Simulation summary

Calculations on Ga₂Al₃N₃P₂ (R3m, No. 160) with SevenNet-0 (machine-learned potential) yield an elastic stiffness constant C44 of 30.42 GPa, a VRH Poisson's ratio of 0.327, a calculated Vickers hardness (empirical relation) of 4.992 GPa, a vL (polycrystal) of 5.837 km/s, a transverse elastic wave velocity in the polycrystal of 2.960 km/s and an elastic Debye temperature θD of 407.2 K.
With MACE-MPA-0 (machine-learned potential), we obtain for Ru₅Pt (P6̄m2, No. 187) an elastic stiffness constant C44 of 139.6 GPa, a VRH Poisson's ratio of 0.271, a vL (polycrystal) of 6.365 km/s, a transverse elastic wave velocity in the polycrystal of 3.568 km/s and an elastic Debye temperature θD of 488.9 K.
Calculations on Li₃PTe₄ (P4̄3m, No. 215) with DFT-HSE06 yield an elastic stiffness constant C44 of 2.32 GPa, a VRH Poisson's ratio of 0.287, a vL (polycrystal) of 1.999 km/s, a transverse elastic wave velocity in the polycrystal of 1.092 km/s and an elastic Debye temperature θD of 106.1 K.
Calculations on TiCd₂ (P6/mmm, No. 191) with MACE-MPA-0 (machine-learned potential) yield an elastic stiffness constant C44 of 27.51 GPa, a VRH Poisson's ratio of 0.297, a vL (polycrystal) of 4.063 km/s, a transverse elastic wave velocity in the polycrystal of 2.184 km/s and an elastic Debye temperature θD of 269.4 K.
With PET-OMat-S (machine-learned potential), we obtain for Ru₂HfGe₂ (I4/mmm, No. 139) an elastic stiffness constant C44 of 30.81 GPa, a VRH Poisson's ratio of 0.392, a vL (polycrystal) of 4.708 km/s, a transverse elastic wave velocity in the polycrystal of 1.985 km/s and an elastic Debye temperature θD of 261.1 K.
Calculations on LaAuAl (P6̄2m, No. 189) with SevenNet-0 (machine-learned potential) yield an elastic stiffness constant C44 of 16.58 GPa, a VRH Poisson's ratio of 0.411, a vL (polycrystal) of 3.297 km/s, a transverse elastic wave velocity in the polycrystal of 1.279 km/s and an elastic Debye temperature θD of 150.3 K.
Calculations on ScTaO4 (I41md) with SevenNet-0 (machine-learned potential) yield an elastic stiffness constant C44 of 82.37 GPa, a VRH Poisson's ratio of 0.311, a vL (polycrystal) of 6.708 km/s, a transverse elastic wave velocity in the polycrystal of 3.515 km/s and an elastic Debye temperature θD of 508.6 K.
Calculations on Hg₂Zn₃SSe₄ (R3m, No. 160) with Stillinger-Weber (force field) yield an elastic stiffness constant C44 of 22.15 GPa, a VRH Poisson's ratio of 0.322, a vL (polycrystal) of 3.914 km/s, a transverse elastic wave velocity in the polycrystal of 2.004 km/s and an elastic Debye temperature θD of 230.9 K.
Calculations on In₅GaP₄Sb₂ (P3m1, No. 156) with PET-MAD-S 1.6 (machine-learned potential) yield an elastic stiffness constant C44 of 24.36 GPa, a VRH Poisson's ratio of 0.295, a calculated Vickers hardness (empirical relation) of 4.037 GPa, a vL (polycrystal) of 4.259 km/s, a transverse elastic wave velocity in the polycrystal of 2.296 km/s and an elastic Debye temperature θD of 252.5 K.
With MACE-MPA-0 (machine-learned potential), we obtain for SrMo₂Si₂C (P4/mmm, No. 123) an elastic stiffness constant C44 of 61.57 GPa, a VRH Poisson's ratio of 0.283, a vL (polycrystal) of 6.320 km/s, a transverse elastic wave velocity in the polycrystal of 3.478 km/s and an elastic Debye temperature θD of 450.7 K.
With DFT-PBEsol, we obtain for IrIn₂ (I4/mcm, No. 140) an elastic stiffness constant C44 of 51.94 GPa, a Drude plasma energy ħω_p averaged over directions of 6.273 eV, an in-plane Drude plasma frequency of 6.711 eV, a Drude plasma energy ħω_p along the c axis of 5.289 eV, a (ρλ)_avg over directions of 10.00 10⁻¹⁶ Ω m² and an in-plane ρλ product of 8.975 10⁻¹⁶ Ω m².
Calculations on ScNbMoGa (P4mm) with PET-OMat-S (machine-learned potential) yield an elastic stiffness constant C44 of 48.54 GPa, a VRH Poisson's ratio of 0.303, a vL (polycrystal) of 5.165 km/s, a transverse elastic wave velocity in the polycrystal of 2.747 km/s and an elastic Debye temperature θD of 350.1 K.
Calculations on Hg7S3SeTe3 (R3m) with Stillinger-Weber (force field) yield an elastic stiffness constant C44 of 16.12 GPa, a VRH Poisson's ratio of 0.355, a vL (polycrystal) of 2.994 km/s, a transverse elastic wave velocity in the polycrystal of 1.420 km/s and an elastic Debye temperature θD of 155.0 K.
Calculations on In₃B₃As₄Sb₂ (P3m1, No. 156) with PET-OMat-S (machine-learned potential) yield an elastic stiffness constant C44 of 26.73 GPa, a VRH Poisson's ratio of 0.334, a calculated Vickers hardness (empirical relation) of 3.387 GPa, a vL (polycrystal) of 4.005 km/s, a transverse elastic wave velocity in the polycrystal of 2.000 km/s and an elastic Debye temperature θD of 235.9 K.
With PET-OMAD-S (machine-learned potential), we obtain for InBiTe₂ (R3m, No. 160) an elastic stiffness constant C44 of 22.25 GPa, a VRH Poisson's ratio of 0.322, a vL (polycrystal) of 2.447 km/s, a transverse elastic wave velocity in the polycrystal of 1.254 km/s and an elastic Debye temperature θD of 130.7 K.
Calculations on Li₄CaBi₂ (R3̄m, No. 166) with PET-OMat-S+D3(BJ) (machine-learned potential) yield an elastic stiffness constant C44 of 18.31 GPa, a VRH Poisson's ratio of 0.177, a vL (polycrystal) of 3.466 km/s, a transverse elastic wave velocity in the polycrystal of 2.172 km/s and an elastic Debye temperature θD of 255.5 K.
Calculations on ScMn₂Si₂ (I4/mmm, No. 139) with DFT-r2SCAN (remark: doubtful) yield an elastic stiffness constant C44 of 91.39 GPa and a VRH Poisson's ratio of 0.248.
With SevenNet-l3i5 (machine-learned potential), we obtain for HgMnPd (P4/nmm, No. 129) (remark: not the ground state; doubtful: it relaxed to a cell whose proportions differ from the given one's by over 8%) an elastic stiffness constant C44 of 25.79 GPa, a VRH Poisson's ratio of 0.399, a vL (polycrystal) of 4.359 km/s, a transverse elastic wave velocity in the polycrystal of 1.787 km/s and an elastic Debye temperature θD of 237.4 K.
With DFT-PBEsol, we obtain for MgBePH (P3m1, No. 156) an elastic stiffness constant C44 of 42.67 GPa, a VRH Poisson's ratio of 0.233, a vL (polycrystal) of 7.680 km/s, a transverse elastic wave velocity in the polycrystal of 4.530 km/s and an elastic Debye temperature θD of 656.7 K.
With PET-OMat-S (machine-learned potential), we obtain for Sc2S2Te (P-3m1) an elastic stiffness constant C44 of 35.85 GPa, a VRH Poisson's ratio of 0.354, a vL (polycrystal) of 4.832 km/s, a transverse elastic wave velocity in the polycrystal of 2.294 km/s and an elastic Debye temperature θD of 269.9 K.
Calculations on ScIn₂AlN₄ (I4̄, No. 82) with MACE-MPA-0 (machine-learned potential) yield an elastic stiffness constant C44 of 71.15 GPa, a VRH Poisson's ratio of 0.317, a vL (polycrystal) of 6.125 km/s, a transverse elastic wave velocity in the polycrystal of 3.171 km/s and an elastic Debye temperature θD of 436.4 K.
Calculations on Zn6S3SeTe2 (P3m1) with Stillinger-Weber (force field) yield an elastic stiffness constant C44 of 26.93 GPa, a VRH Poisson's ratio of 0.341, a vL (polycrystal) of 5.487 km/s, a transverse elastic wave velocity in the polycrystal of 2.693 km/s and an elastic Debye temperature θD of 315.3 K.
With DFT-HSE06, we obtain for VCu₃ (Pm3̄m, No. 221) an elastic stiffness constant C44 of 61.09 GPa, a maximum spin magnetic moment on a single atom of 2.766 μ_B, a VRH Poisson's ratio of 0.323, a vL (polycrystal) of 4.799 km/s, a transverse elastic wave velocity in the polycrystal of 2.455 km/s and an elastic Debye temperature θD of 345.7 K.
With SevenNet-0 (machine-learned potential), we obtain for CsLiSnF₆ (P312, No. 149) an elastic stiffness constant C44 of 9.80 GPa, a VRH Poisson's ratio of 0.303, a vL (polycrystal) of 3.097 km/s, a transverse elastic wave velocity in the polycrystal of 1.648 km/s and an elastic Debye temperature θD of 205.1 K.
Calculations on RbBrF₂ (R3̄m, No. 166) with vdW-DF-cx yield an elastic stiffness constant C44 of -2.65 GPa.
Calculations on Ag₂GaAlO₄ (I4̄, No. 82) with PET-OMat-S+D3(BJ) (machine-learned potential) (remark: doubtful: the cell is unstable against strain in DFT) yield an elastic stiffness constant C44 of 28.67 GPa, a VRH Poisson's ratio of 0.392, a vL (polycrystal) of 4.954 km/s, a transverse elastic wave velocity in the polycrystal of 2.092 km/s and an elastic Debye temperature θD of 297.8 K.
With SevenNet-l3i5 (machine-learned potential), we obtain for Ti3NbMoSi3 (P4mm) an elastic stiffness constant C44 of 76.41 GPa and a VRH Poisson's ratio of 0.369.
Calculations on AgLiCdSiS₄ (I4̄, No. 82) with MACE-MPA-0 (machine-learned potential) yield an elastic stiffness constant C44 of 21.50 GPa, a VRH Poisson's ratio of 0.328, a vL (polycrystal) of 4.331 km/s, a transverse elastic wave velocity in the polycrystal of 2.192 km/s and an elastic Debye temperature θD of 261.1 K.
Calculations on Sr₄SbBiO (I4mm, No. 107) with SevenNet-0 (machine-learned potential) yield an elastic stiffness constant C44 of 4.35 GPa, a VRH Poisson's ratio of 0.350, a vL (polycrystal) of 3.010 km/s, a transverse elastic wave velocity in the polycrystal of 1.447 km/s and an elastic Debye temperature θD of 152.5 K.
With DFT-PBEsol, we obtain for SrAl₂O₄ (Fd3̄m, No. 227) an elastic stiffness constant C44 of 64.93 GPa and a VRH Poisson's ratio of 0.400.
With PET-OMat-S (machine-learned potential), we obtain for Mg₂SeTe (P4/mmm, No. 123) an elastic stiffness constant C44 of 33.39 GPa, a VRH Poisson's ratio of 0.235, a vL (polycrystal) of 4.806 km/s, a transverse elastic wave velocity in the polycrystal of 2.827 km/s and an elastic Debye temperature θD of 323.7 K.
With SevenNet-l3i5 (machine-learned potential), we obtain for Al6GaP4As3 (R3m) an elastic stiffness constant C44 of 31.07 GPa, a VRH Poisson's ratio of 0.294, a calculated Vickers hardness (empirical relation) of 5.459 GPa, a vL (polycrystal) of 6.277 km/s, a transverse elastic wave velocity in the polycrystal of 3.390 km/s and an elastic Debye temperature θD of 402.8 K.